Computed values

According to HSE, β-Ga2O3 (C2/m, no. 12) has a calculated bandgap energy of 4.17 eV. As measured, it has a band gap of 4.9 eV (direct).

According to PBE0, TiSiO4 (Cmmm, no. 65) (15 GPa) has a calculated bandgap energy of 3.47 eV.

According to LDA, ZnGeP2 (C222) (remark: doubtful: the gap is so narrow that the bands may be crossed or inverted) has a calculated bandgap energy of 0.14 eV. Experiment gives ZnGeP2 (I-42d) a band gap of 2.2 eV.

At the HSEsol level, YScV2O8 (I-4, no. 82) shows a calculated bandgap energy of 4.00 eV.

According to GGA-PBEsol, ordered Mg0.25Zn0.75S0.5Se0.5 (R3m, no. 160) has a calculated bandgap energy of 1.54 eV.

At the HSE level, LuScIn (P4/nmm, no. 129) (lattice fixed to that of LaScIn) shows a calculated bandgap energy of 0.00 eV.

At the GGA-PBEsol level, ordered Ba0.25Sr0.75NiSi (I4mm, no. 107) (4 GPa) shows a calculated bandgap energy of 0.00 eV.

At the r²SCAN level, V7Cu (Im-3m, no. 229) shows a calculated bandgap energy of 0.00 eV.

At the PBEsol+SOC level, Ru2O5 (C2/m, no. 12) shows a calculated bandgap energy of 0.00 eV.

At the HSE06+D3 level, S (P3_221, no. 154) (sheared by +3.6% between the [1-100] and [11-20] axes) shows a calculated bandgap energy of 3.44 eV. When unstrained S (Fddd) is measured, the band gap is 2.65 eV (direct).

At the HISS level, W2OF8 (C2/m) (+3.6% biaxial strain in the (001) plane, other dimensions held) shows a calculated bandgap energy of 1.65 eV.

At the HSE level, In (R-3m, no. 166) shows a calculated bandgap energy of 0.00 eV. In experiments on In (phase not stated), the band gap is 0 eV (a metal, no gap).